hybrid DFT (HSE06) gives a Si atom (bonded to 4 O at 1.61 to 1.62 Å; 4.9 Å into the amorphous SiO2 from the interface) in a stack of SiO2 on Si(111) (model 2) (remark: one small model of the interface) a silicon partial atomic charge (IAO scheme, ground state) of 1.85 e.